First-principles data

We ran PBE on NbVO5 (space group Cc) and found that its cell parameter a is 12.44 Å, its lattice parameter b is 4.841 Å and its length of lattice vector c is 5.589 Å.